Computed values

Within HSE06 hybrid DFT, the (1 0 0) facet of Mg3ZnO4 (P4/nmm) (thickness t = 4.5 Å) is found to have a calculated lowest direct band-gap energy E_dir of 1.737 eV.

Ge3Si2C (P3m1) was studied in DFT (PBEsol), where its density of electronic states g(E) within roughly 0.2 eV on either side of the Fermi level equals 0.105 states/eV per atom, its Voigt–Reuss–Hill shear modulus equals 57.49 GPa, its Hill-averaged Young's modulus equals 142.8 GPa, its elastic stiffness constant C11 equals 162.3 GPa, its elastic stiffness constant C12 equals 53.97 GPa and its elastic stiffness constant C13 equals 45.90 GPa.

A sheet of Ca2FeO3Br (P4/nmm) (1 layer) was studied in r2SCAN+rVV10 (remark: not the ground state), where its electron work function equals 4.83 eV.

A (001) film of ScNbGe (about 7 Å thick (on the ordered crystal's own axes), with As for the outermost Sc) was studied in HSE06 hybrid DFT, where its density of electronic states g(E) within roughly 0.2 eV on either side of the Fermi level equals 0.230 states/eV per atom.

Within r2SCAN+SOC, Hf2ZrPd4Si4 (Immm) (remark: doubtful: it includes the strain energy of another functional's geometry) is found to have a formation enthalpy of -0.90 eV/atom.

Within r2SCAN+rVV10, a neutral O interstitial in CrRh7 (Fm-3m) (32-atom cell, Rh-rich) is found to have an energy of formation of 1.05 eV.

Within DFT (PBEsol), the (11-20) facet of La2Pt2SbP (P3m1) (thickness t = 6.6 Å) is found to have an E_surf of 1.16 J m-2.

Sc2Pd2Sn (P4/mbm) was studied in PET-OMAD-S (machine-learned potential), where its formation enthalpy equals -0.91 eV/atom.

Within BEEF-vdW, LaIr2Zn2B (P4/mmm) is found to have a density of electronic states g(E) within roughly 0.4 eV on either side of the Fermi level of 0.331 states/eV per atom.

Within r2SCAN meta-GGA, a neutral Sb vacancy (site 2 of 2) in GaAlSb2 (C222) (24-atom cell, from the pure elements) is found to have an energy of formation of 3.52 eV.

The (11-20) facet of ScTiSnN (P6_3mc) (thickness t = 7.9 Å) was studied in DFT-LDA, where its electron work function equals 3.26 eV.

Ti5CrN6 (C2/m) was studied in PET-OMat-S (machine-learned potential) (remark: not the ground state), where its lowest Γ-point phonon frequency excluding acoustic modes (imaginary reported as negative) equals 90.79 cm⁻¹.

V substituting for Ti in LiNbO3-type ZnTiO3 (R3c) (1 in 8) was studied in HSE06 hybrid DFT, where its calculated energy gap between occupied and unoccupied states equals 2.764 eV, its net magnetic moment of the simulation cell (spin only) equals 1 μ_B and its maximum spin magnetic moment on a single atom equals 0.970 μ_B.

Within mBEEF, TiFeP (P-62m) is found to have a volume of 11.9 Å³/atom.

Within r2SCAN meta-GGA, the (010) surface of SrAu2SnSe4 (I222) (15.8 Å film) is found to have a ⟨d_NN⟩ of 2.545 angstrom, a z_max − z_min of the slab's atomic positions of 14.99 angstrom and a minimum distance between any two atoms of 2.437 angstrom.

The neutral point defect V_{As} (site 1 of 2) in In2Al3As4Sb (I-4m2) (30-atom cell, μ_i = μ_i(pure element)) was studied in r2SCAN+D3(BJ)-ATM (remark: doubtful: it includes the strain energy of another functional's geometry), where its energy of formation equals 3.65 eV.

Within HSE06 hybrid DFT, Sb substituting for Sn in Rh3Sn (Pm-3m) (1 in 8) is found to have a substitutional energy of -0.13 eV.

The neutral point defect V_{Cd} (site 3 of 3) in Cd3Zn4S4Se3 (R3m) (42-atom supercell) was studied in r2SCAN meta-GGA, where its mean outward NN displacement Δr around the defect equals -0.173 angstrom and its largest displacement of a host atom equals 0.183 angstrom.

Sn substituting for Cr in CrVMoO7 (P-1) (1 in 4) was studied in HSE06 hybrid DFT, where its a-axis lattice constant equals 5.563 angstrom, its unit-cell edge length b equals 6.718 angstrom, its lattice parameter c equals 7.880 angstrom, its average nearest-neighbor distance at the 6-coordinate dopant site equals 2.042 angstrom and its volume change per atom equals 2.790 %.

Within r2SCAN meta-GGA, the (11-20) surface of Cs5CuBi2 (R-3m) (9.7 Å film) is found to have a calculated lowest direct band-gap energy E_dir of 0.335 eV.

The (0 0 1) facet of Y5AuTe4 (I4/m) (thickness t = 9.1 Å) was studied in HSEsol, where its calculated E_gap equals 0.00 eV.

The (1 0 0) facet of HfMo2Ga2 (P4/mbm) (thickness t = 10.3 Å) was studied in DFT (PBEsol), where its electron work function equals 4.42 eV.

SrCaNI (R-3m) was studied in r2SCAN+D3(BJ)-ATM+SOC, where its calculated lowest direct band-gap energy E_dir equals 2.519 eV.

Pb2In3GaO8 (R-3m) was studied in r2SCAN meta-GGA, where its volume equals 14.5 Å³/atom.

Within HSE03, the (1 0 0) facet of B19 MoRh (Pmma) (thickness t = 8.8 Å) is found to have a calculated E_gap of 0.00 eV. Experimentally, bulk MoRh (phase not stated) has a band gap of 0 eV (a metal, no gap).

Au substituting for Cu in CuZrP2 (P4/nmm) (1 in 8) was studied in r2SCAN meta-GGA, where its density of electronic states g(E) within roughly 0.4 eV on either side of the Fermi level equals 0.273 states/eV per atom.

The point defect Ta_{Nb} in L12 NbRu3 (Pm-3m) (1/8 substitution) was studied in r2SCAN+SOC (remark: doubtful: it includes the strain energy of another functional's geometry), where its substitutional energy equals -0.22 eV.

The (100) surface of LaNiGeN (P4/nmm) (7.6 Å film) was studied in DFT-LDA, where its electron work function equals 3.17 eV.

RbKAg2Te2 (P-3m1) was studied in r2SCAN meta-GGA, where its volume equals 33.1 Å³/atom.

A (100) film of CaPd2InGa (about 9 Å thick (on the ordered crystal's own axes), with Si for the outermost Ga) was studied in DFT (PBEsol), where its ⟨d_NN⟩ equals 2.574 angstrom, its thickness d from the bottommost to the topmost atom equals 6.819 angstrom and its shortest interatomic distance between a substituted site and the remainder of the film equals 2.335 angstrom.

Within DFT-LDA, the (1 1 0) facet of CuBO2 (I-42d) (thickness t = 6.1 Å) (remark: doubtful: it includes the strain energy of another functional's geometry) is found to have an E_surf of 0.91 J m-2.

HfFe4Pt (F-43m) was studied in MS-B86bl, where its density of electronic states g(E) within roughly 0.4 eV on either side of the Fermi level equals 0.808 states/eV per atom, its degree of spin polarisation around E_F equals -38.14 % and its maximum spin magnetic moment on a single atom equals 2.418 μ_B.